Calculated properties

crystal & case & theory & remark & result \\
\hline
rhombohedral bismuth triselenide & manganese dopant on a bismuth site & r2SCAN+rVV10 & - & Bader charge on Mn for defect charge state q = +1 1.19 e; Bader charge on Mn for defect charge state q = 0 1.20 e; Bader charge on Mn for defect charge state q = -1 1.16 e \\
NH3-assisted reaction of H2O with SiH2(SiH3)-H (Si cluster model) that breaks the Si–H bond in aqueous solution & 3 further explicit waters, etchant at 1 mol/L, associative path & ωB97M-V/SMD//B3LYP-D4 & this method missed its lab check; the change with temperature is unreliable & Gibbs free energy of activation ΔG‡ at 80 °C for the greatest climb from the reactants or any previously reached minimum 101.6 kJ mol⁻¹; base-10 logarithm of the per-bond Eyring rate in s⁻¹ at 80 °C and an etchant concentration of 1 mol L⁻¹ -2.2 \\